{"formula": "Y₃O₃(OH)Se", "sg": "R3̄m", "xc": "optB86b-vdW", "ΔHf [eV per atom]": -3.05}
{"formula": "MgAs₂N₄", "sg": "R3̄", "xc": "r2SCAN", "modulus of elasticity in shear [GPa]": 62, "elastic modulus [GPa]": 164}
{"formula": "CuBe2ScO4", "sg": "P-3m1", "case": "(11-20) surface", "xc": "r2SCAN", "ionization potential (IP) [eV]": 3.81}
{"formula": "ordered MgSe₀.₅S₀.₅", "sg": "R3̄m", "case": "(101̄4) face", "xc": "r2SCAN+rVV10", "ionization potential (IP) [eV]": 5.33}
{"formula": "NbSe₂", "sg": "P6₃/mmc", "xc": "r2SCAN+rVV10", "ΔHf [eV per atom]": -0.99}
{"formula": "Ho₂Co₂Al", "sg": "Immm", "xc": "r2SCAN", "mass per unit volume [g/cm³]": 8.64, "E_compound − E_competing phases [meV atom⁻¹]": 4, "DOS at the Fermi level [per eV per atom]": 0.71}
{"formula": "Bi₃NbO₇", "sg": "C222₁", "xc": "r2SCAN", "net spin moment [μ_B/atom]": 0.00}
{"formula": "Cs₂Cd₆Te₇", "sg": "P4₂nm", "case": "(110) face", "xc": "r2SCAN+rVV10", "remark": "may be polar", "surface energy γ [J m⁻²]": 0.34}
{"formula": "GaAs", "sg": "Pnma", "xc": "vdW-DF3-opt2", "mass per unit volume [g/cm³]": 4.40, "E_compound − E_competing phases [meV atom⁻¹]": 191, "measured": "GaAs (zincblende, F-43m): density = 5.316 g/cm³ (300 K)"}
{"formula": "ordered Sc₃In₀.₅Ga₀.₅", "sg": "P6̄m2", "case": "(101̄0) face", "xc": "r2SCAN", "surface energy γ [J m⁻²]": 1.27}
{"formula": "GdSn₂₂SbO₄₈", "sg": "Cmm2", "xc": "r2SCAN", "remark": "without LO-TO splitting", "top zone-centre optical mode [cm^-1]": 775}
{"formula": "Ca₂MgSnTe₄", "sg": "R3̄m", "xc": "r2SCAN+rVV10", "net spin moment [μ_B/atom]": 0.00}
{"formula": "BeSn2Si2O7", "sg": "P-421m", "xc": "r2SCAN", "ΔHf [eV per atom]": -2.38}
{"formula": "LaThRu₂", "sg": "Pmmn", "xc": "r2SCAN", "net spin moment [μ_B/atom]": 0.00}
{"formula": "CsSbSe₃", "sg": "Immm", "xc": "HSE06", "theoretical electronic band gap [eV]": 1.28}
{"formula": "TlScSe2", "sg": "R-3m", "xc": "r2SCAN+rVV10", "mass per unit volume [g/cm³]": 6.58, "E_compound − E_competing phases [meV atom⁻¹]": -45, "E_coh per atom [eV per atom]": 4.44}
{"formula": "NaCaMnV2(PO4)3", "sg": "C2/c", "xc": "r2SCAN+U", "maximum local magnetic moment [μ_B]": 4.28, "magnetization [T]": 0.00, "E(lowest non-FM order) − E(FM) [meV per magnetic atom]": -45}
{"formula": "ThRh₃Ag₂", "sg": "P3̄m1", "xc": "r2SCAN", "volume per atom [Å³ per atom]": 17.4}
{"formula": "BiScO4", "sg": "P-1", "case": "(11-2) surface", "xc": "band alignment in G0W0 (on r2SCAN's bands)", "remark": "about 1.2 eV less on a face of like energy", "ionisation energy of the most stable surface (G₀W₀) [eV]": 8.73, "electron affinity χ at the G_0W_0 level [eV]": 6.44}
{"formula": "BaSnN₂", "sg": "P2₁2₁2₁", "xc": "HSE06", "theoretical electronic band gap [eV]": 2.63}
{"formula": "MoAs2Te2", "sg": "P3m1", "xc": "G0W0 with spin-orbit coupling", "theoretical electronic band gap [eV]": 0.92}
{"formula": "NdCuSi", "sg": "P6₃/mmc", "xc": "r2SCAN", "ΔHf [eV per atom]": -0.68}
{"formula": "Li2Be7Nb2O11", "sg": "R3m", "xc": "r2SCAN", "mass per unit volume [g/cm³]": 4.20, "E_compound − E_competing phases [meV atom⁻¹]": 49, "E_coh per atom [eV per atom]": 6.15}
{"formula": "Sc6ReN8", "sg": "Fm-3m", "xc": "a learned potential, on a structure that the potential relaxed and DFT didn't", "volume of the MLFF-optimized structure without DFT optimization [Å³ per atom]": 11.62, "MLFF formation energy E_form of the MLFF-optimised structure without DFT re-optimisation [eV per atom]": -1.554, "MLP-predicted formation energy with respect to competing phases for a structure relaxed by the MLP only, without DFT [meV atom⁻¹]": 153}